Simulation summary

* Zn2SSe (space group R3m), +0.8% uniaxial strain along [0001]: PBEsol lowest Γ-point phonon frequency excluding acoustic modes (imaginary reported as negative) 60.92 cm-1
* rhombohedral Zn2Sn3O5 (space group R-3m, #166): MACE-MPA-0 (machine-learned potential) lowest Γ-point phonon frequency excluding acoustic modes (imaginary reported as negative) -168.3 cm-1